Computed values

GaN, Cd_Ga–Li_i, charge +1, spin 1/2, about Cs symmetry, nucleus: N with 4 Ga at 1.94 to 1.95 Å, 2.98 Å from the atom with the most spin, mean of 2 alike; r2SCAN on HSE06 geometries (remark: in a test radical the isotropic part was over 25% off the all-electron value); ¹⁴N Fermi contact hyperfine constant: 3.39 MHz; ¹⁴N anisotropic hyperfine constant b (A∥ = a + 2b): 2.87 MHz
AlN, Hf_Al–Zr_Al, charge 0, spin 1, about Cs symmetry, nucleus: N with 2 Al at 1.82 Å, 1 Hf at 2.10 Å and 1 Zr at 2.11 Å, 2.11 Å from the atom with the most spin; PBEsol on HSE06 geometries (remark: the ground state is unsure); ¹⁴N Fermi contact hyperfine constant: -1.96 MHz; ¹⁴N anisotropic hyperfine constant b (A∥ = a + 2b): -0.92 MHz; C_Q(¹⁴N): -0.58 MHz; integrated spin magnetization in the atom's Voronoi volume: 0.122 electrons